Simulation summary

We ran HSE06 on Mg substituting for Ga neighboring Mg substituting for Ga in β-Ga$_{2}$O$_{3}$ (space group C2/m) (charge +1, spin 3/2, on the Ga site with 6 O at a mean 2.00 Å and the Ga site with 6 O at a mean 2.00 Å, about C1 symmetry, nucleus: O with 2 Ga at 1.90 Å and 1 Mg at 2.11 Å, 4.93 Å from the atom with the most spin) and found that its isotropic ¹⁷O hyperfine coupling a is -22.6 MHz, its axial ¹⁷O hyperfine coupling b (A∥ = a + 2b) is -33.9 MHz, its quadrupole coupling eQVzz/h of ¹⁷O is -8.41 MHz, its field-gradient asymmetry η is 0.42, its net spin on the atom (in its Voronoi cell) is 0.644 electrons and its net s spin on the atom (in its PAW sphere) is 0.013 electrons.
When Nb on Hf's site next to interstitial O in monoclinic HfO2 (space group P21/c) (charge -2, spin 1/2, about C1 symmetry, nucleus: O with 2 Hf at 2.07 to 2.16 Å, 1 Nb at 2.08 Å and 2 O at 2.31 to 2.37 Å, part of the defect, 2.08 Å from the atom with the most spin) is calculated with DD-PBE0 on HSE06 geometries, the isotropic ¹⁷O hyperfine coupling a is -1.44 MHz, the axial ¹⁷O hyperfine coupling b (A∥ = a + 2b) is -5.16 MHz, the quadrupole coupling eQVzz/h of ¹⁷O is 2.17 MHz and the net spin on the atom (in its Voronoi cell) is 0.031 electrons.